Computed values

wurtzite GaN with Sc on 25% of the cation sites, with the dopants confined to every second basal plane (stress-free, Ga36Sc12N48 cell, uniform polarization reversal through the layered hexagonal structure) was studied in PBEsol, where its Ps along c (ΔP/2) equals 122.0 μC/cm2.